Computed values

At the r²SCAN level, BaMg3TiN4 (Cm, #8) shows a magnitude of CQ(Ti) of 27.4 MHz and a highest ν_NQR(Ti) of 5.81 MHz.